DFT results

Within HSE06, tetragonal SiTaZr in I4/mmm is found to have a cell volume per atom of 18.1 Å3/atom.